{"formula": "MnPdGe₂", "sg": "P2₁/m", "xc": "r²SCAN", "energy of formation [eV/atom]": -0.27}
{"formula": "Ba3Ru2O9", "sg": "R-3c", "xc": "r²SCAN", "energy of formation [eV/atom]": -2.04}